Crystal  Symmetry  Case  Theory  Mean distance to the nearest neighbour [Å]  Distance between the film's outermost nuclei [Å]  Shortest distance between two atoms [Å]
CoPt2Ni2Si4(11-20)  P3m1  thickness t = 3.9 Å  r2SCAN  2.253  2.582  2.169
BeSiSb2(110)  I-42d  thickness t = 12.3 Å  r2SCAN  2.471  10.88  2.405
InGa2As2Sb(010)  Cm  thickness t = 10.5 Å  HSE06  2.514  9.119  2.425
Sc2ZrIn(100)  I-4m2  thickness t = 8.7 Å  r2SCAN  3.041  6.592  3.028
Hf3NbCN2(100)  I4mm  thickness t = 6.7 Å  r2SCAN  2.181  4.821  2.039
Mn3Rh2Pt(10-10)  P-3m1  thickness t = 3.7 Å  PBEsol  2.489  2.701  2.405
Co4ZnGa3(11-20)  R-3m  thickness t = 8.0 Å  PBEsol  2.415  6.377  2.379
Al4P3As  P3m1  (11-20) surface, 5.8 Å film  HSE06  2.339  4.447  2.298
TaAsO5(100)  P4/n  thickness t = 13.3 Å  HSE06  1.718  13.14  1.598
RhPd4Ni4(110)  I4/mmm  thickness t = 22.4 Å  PBEsol  2.555  20.50  2.455
AgZnGaS3(010)  Cm  thickness t = 9.5 Å  HSE06  2.302  8.454  2.186
ZnVO3(100)  Pnma  thickness t = 7.7 Å  r2SCAN  1.842  7.260  1.711